Simulation summary

compound, symmetry, case, experiment, functional, remark, result
In5PAs4, Imm2, +2.25% biaxial strain in the (100) plane, -, PBEsol, -, E_strain 8.946 meV per atom; half-trace of the in-plane stress tensor (compression negative) 2.458 GPa
Ti6Al2P, P-62m, -, -, r²SCAN, -, theoretical band gap 0.00 eV
beta-Pu2O3, -, "+3.6% uniaxial strain along [11-20], other dimensions held", -, r²SCAN, -, magnetic moment 2.00 μ_B/atom
Mg3Al2O6, R3m, -, -, r²SCAN, -, orientationally averaged effective hole mass (harmonic average) 2.966 m_0
Fe3InSn2, P6/mmm, -, -, PBEsol, -, density of states within about 0.4 eV of the Fermi energy 0.603 states/eV per atom; maximum local spin moment 1.875 μ_B
VTaCoSi2, I-4m2, -, -, r²SCAN, doubtful, ΔE_f -0.02 eV per atom
Ba2IrO4, I4/mmm, "+1.6% biaxial strain in the (100) plane, other dimensions held", -, rVV10, -, density of states within about 0.2 eV of the Fermi energy 0.556 states/eV per atom
SnGeS4, P-42c, -, -, MACE-MPA-0 (machine-learned potential), -, incompressibility 23 GPa
Cu2Co2TeO6, C2/m, -, -, HSE06, -, maximum local spin moment 2.710 μ_B
KBr3, R-3m, -, -, WC, -, mean atomic volume 44.0 Å³/atom
β-Mg2Si, -, -, -, optB88-vdW, -, lowest zone-center optical phonon frequency (negative if imaginary) 257.0 cm⁻¹
bcc Mo, -, -1.5% biaxial strain in the (111) plane, "unstrained Mo (Im-3m): band gap = 0 eV (a metal, no gap)", r2SCAN-L, -, theoretical band gap 0.00 eV